AsP3 in P-3m1
functional: optPBE-vdW
energy of formation: 0.04 eV per atom

HfSe₂Br₂ in C2/m
functional: rVV10
theoretical band gap: 0.86 eV